Simulation summary

Crystal & Symmetry & System & Method & Calculated minimum vertical band gap [eV] \\
\hline
MgZn5Se6 & P3m1 & (10-10) in-plane biaxial strain of +1.6% & HSE06@PBE & 2.433 \\